Formula, Space group, Case, Theory, Remark, Result, measured
LaInSc2O6, No. 146, -, RPBE, -, V/N 15.0 Å³ per atom, -
Ti3Se4, C2/m, +3% shear strain between [001] and [010], vdW-DF-cx, -, magnetic moment 0.13 μB/atom, -
Ti2BiAlO6, No. 123, at 2.5 GPa, MACE-MPA-0 (machine-learned potential), -, V/N 12.2 Å³ per atom, -
HfMoN2, No. 187, on the lattice of HfZrN2, DFT-r2SCAN, -, calculated energy band gap 0.00 eV, -
SnS2, -, 2D sheet, optB88-vdW, -, average in-plane Young's modulus Y2D 64.66 N/m, -
hexagonal WC, No. 187, -, DFT-r2SCAN, -, electronic density of states near the Fermi level (within about 0.2 eV) 0.148 states/eV per atom, -
InAlN2, No. 160, on the lattice of InGaN2, DFT-r2SCAN, -, electron effective mass 0.15 m_e, -
Ga5Al2PAs6, R3m, -, DFT-PBEsol, -, cell length a 3.987 Å; lattice parameter c 68.31 Å; crystal density 4.678 g/cm3; average nearest-neighbor distance ⟨dNN⟩ 2.432 Å, -
MnS, P63/mmc, -, HSE03, not the ground state, maximum site-projected spin moment 4.420 μ_B, "MnS (α, Fm-3m): ordered moment = 5 μB (for Mn, low temperature, neutron diffraction)"
Fe4Ni, No. 69, +1% biaxial strain in the (001) plane, DFT-PBEsol, -, cell length a 2.865 Å; b-axis length 3.943 Å; lattice parameter c 19.41 Å; crystal density 8.546 g/cm3; average nearest-neighbor distance ⟨dNN⟩ 2.409 Å; shortest center-to-vertex distance in the Ni coordination polyhedron 2.403 Å, -
SrCo2Ge2, No. 139, -, DFT-PBEsol, -, V/N 17.0 Å³ per atom, -
Cd2SSe, No. 129, -, rev-vdW-DF2, doubtful, electronic density of states near the Fermi level (within about 0.2 eV) 0.111 states/eV per atom, -